We ran PBE+D3 on a (10-10) slab of wurtzite InN (P6_3mc) (9.2 Å film) and found that its calculated minimum direct band gap is 0.469 eV. As measured, bulk InN (P63mc) has a band gap of 0.7 eV (300 K, direct).
We ran PW91 on an aluminum-on-cadmium substitution (site 2 of 2) in MgCd2Zn3O6 (P3m1) (1 in 6) and found that its calculated HOMO-LUMO gap is 0.000 eV.